With DFT (r2SCAN), we obtain for substitutional Fe on the Ge site (Fe_{Ge}) in inverse Heusler Mn2CoGe (site fraction 1/8) (remark: doubtful: the average over energy may be far from the value at the Fermi level itself, and can even change the other way) a near-Fermi-level density of states (DOS, window half-width ≈ 0.4 eV) of 0.547 states/eV per atom and a spin polarization near the Fermi level of -32.33 %.